## V2Ru2Ga in Cmcm, (001) surface, 8.3 Å film
optB86b-vdW results
remark: doubtful: it includes the strain energy of another functional's geometry
surface energy: 2.63 J/m²

## Sr$_{2}$TiTaO$_{6}$ in Fm$\bar{3}$m, neutral antisite Ti on the Ta sublattice (TiTa), 40-atom simulation cell
r2SCAN results
mean outward shift of the defect site's first shell of neighbours: 0.005 Å
largest shift of a host atom: 0.075 Å

## Nb$_{3}$Mo in Fmmm
SG4 results
density of states within about 0.4 eV of the Fermi level: 1.061 states/eV per atom

## Mg$_{6}$Pd$_{2}$Cu in P$\bar{3}$m1
PBEsol results
lowest optical phonon at the zone centre (negative if imaginary): 45.00 cm⁻¹

## ZrCoZn in P31m, Mn substituting for Co (9-fold site), 1 in 9
PBEsol results
density of states within about 0.4 eV of the Fermi level: 0.889 states/eV per atom

## Ga2Al2NP3 in P3m1
PBEsol results
lattice constant a: 3.669 Å
lattice constant c: 12.13 Å
density: 3.527 g/cm³
mean distance to the nearest neighbour: 2.195 Å
shortest distance between two atoms: 1.963 Å

## Pd$_{5}$Au$_{2}$Cu in Pbam
r2SCAN results
lattice constant a: 5.579 Å
lattice constant b: 11.14 Å
lattice constant c: 3.902 Å

## WO$_{3}$ (tungstic oxide) in P2$_{1}$/m
HSE06 results
theoretical band gap: 2.02 eV
expt.: WO3 (P21/c): band gap 2.7 eV (n-type)

## Sn$_{5}$Ge$_{2}$Si$_{5}$ in P3m1, neutral antisite Ge on the Sn sublattice (GeSn) (site 4 of 5), 36-site supercell, all Δμ = 0 relative to the elemental phases
r2SCAN results
formation energy: -0.13 eV

## La$_{5}$Ag$_{3}$ in P4/mmm, (110) face, d$_{slab}$ = 13.3 Å
PBEsol results
work function: 2.95 eV

## La$_{3}$IrNi$_{2}$Zn$_{3}$, (10$\bar{1}$0) thin film, ca. 12 Å thick, in the ordered crystal's own setting
PBEsol results
lattice constant a: 3.993 Å
lattice constant b: 7.125 Å
mean distance to the nearest neighbour: 2.678 Å
height between the outermost atoms: 11.02 Å

## HfTiPd4Al2 in P-6m2, (11-20) surface, 6.3 Å film
r2SCAN+D3(BJ) results
work function: 4.52 eV

## TiS$_{2}$ (titanium(IV) sulfide) in P$\bar{3}$m1, Mg replacing Ti (MgTi), substituted fraction x = 1/9
PET-OMat-S (machine-learned potential) results
remark: doubtful: it includes the strain energy of another functional's geometry
substitution energy: 2.68 eV

## LuScO$_{3}$ (lutetium scandate) in Pnma, (100) face, d$_{slab}$ = 8.4 Å
r2SCAN+rVV10 results
ionization potential: 6.08 eV

## CdI2-type silicon disulfide, free-standing 2D crystal, 1 layer thick
rMS-RPBEl results
mean electron effective mass: 0.27 electron masses

## Ti6PdSb in Pm-3, Mg substituting for Ti, 8.33% Mg
r2SCAN-L results
density of states within about 0.4 eV of the Fermi level: 1.153 states/eV per atom

## CaCu$_{2}$O$_{3}$ in Pmmn, Co replacing Ca (CoCa), substituted fraction x = 1/8
r2SCAN results
spin polarisation near the Fermi level: -10.20 %
largest spin moment on one atom: 2.580 μB

## Ca6PdAu5 in Cmmm
SevenNet-0 (machine-learned potential) results
shear modulus (Hill average): 16.94 GPa
Young's modulus (Hill average): 45.62 GPa
Poisson's ratio (Hill average): 0.346
longitudinal speed of sound in a polycrystal: 3.071 km/s
transverse speed of sound in a polycrystal: 1.490 km/s
elastic Debye temperature: 172.5 K

## Y$_{5}$Te, (110) thin film, roughly 13 Å in thickness, outermost Y sites occupied by Lu
HSE06 results
theoretical band gap: 0.00 eV

## Si$_{4}$CSn$_{3}$ in P$\bar{4}$m2
r2SCAN results
lattice constant a: 3.932 Å
lattice constant c: 11.48 Å
density: 4.496 g/cm³
mean distance to the nearest neighbour: 2.394 Å
mean distance from Sn to its 4 nearest neighbours: 2.542 Å

## YSc$_{2}$In$_{2}$N$_{5}$ in C2/m
LDA results
remark: doubtful: it includes the strain energy of another functional's geometry
formation energy: -1.54 eV per atom

## YSc$_{2}$AlO$_{6}$ in R3, neutral Sc monovacancy (VSc) (site 2 of 2), 40-atom simulation cell
HSE06 results
theoretical widest gap near the Fermi level: 4.133 eV
theoretical gap between filled and empty levels: 1.817 eV
net spin moment of the cell: 3 μB
largest spin moment on one atom: 0.526 μB

## FePt$_{2}$Au in P4/mmm, (110) face, d$_{slab}$ = 7.8 Å
PBEsol results
work function: 5.26 eV

## HfV$_{8}$Mo$_{3}$ in P3m1, Mn replacing vanadium ($\mathrm{Mn_{V}}$) (site 4 of 4), substituted fraction x = 1/24
HSE06 results
density of states within about 0.4 eV of the Fermi level: 0.448 states/eV per atom

## Ti$_{3}$Fe in Cmcm, neutral Ti monovacancy (VTi) (14-fold site), 24-atom simulation cell
HSE12s results
density of states within about 0.4 eV of the Fermi level: 0.833 states/eV per atom

## Zr3NbC2N2 in P-6m2, neutral Zr vacancy (next to 3 C and 3 N), 32-atom cell, from the pure elements
r2SCAN+D3(BJ) results
formation energy: 5.90 eV

## ScSi$_{2}$NbO$_{8}$ in I$\bar{4}$, neutral interstitial F ($\mathrm{F_{i}}$), 48-atom simulation cell
HSE06 results
remark: doubtful
theoretical widest gap near the Fermi level: 2.015 eV

## AsP$_{3}$ in Pm, free-standing 2D crystal, 1 layer thick
HSE06+D3(BJ) results
theoretical band gap: 2.54 eV

## TaRu$_{5}$Al$_{4}$ in P$\bar{1}$, neutral antisite Al on the Ru sublattice (AlRu) (next to 6 Al, 6 Ru and 2 Ta), 30-atom simulation cell
PBEsol results
density of states within about 0.4 eV of the Fermi level: 0.432 states/eV per atom

## In$_{4}$GaAlN$_{6}$ in R3, Ge replacing In (GeIn) (site 2 of 2), substituted fraction x = 1/8
r2SCAN results
lattice constant a: 5.852 Å
lattice constant c: 16.64 Å
mean distance from the doped site to its 4 nearest neighbours: 1.943 Å
change in volume per atom: -1.370 %

## CaCoS2O8 in C2/m, neutral Cu interstitial, 36-atom cell
PBE0-1/3 results
theoretical gap between filled and empty levels: 2.453 eV
net spin moment of the cell: 8 μB
largest spin moment on one atom: 2.736 μB

## LaRu$_{4}$B$_{4}$ in P4$_{2}$/n, Ce replacing La (CeLa), substituted fraction x = 1/4
PBEsol results
substitution energy: -0.12 eV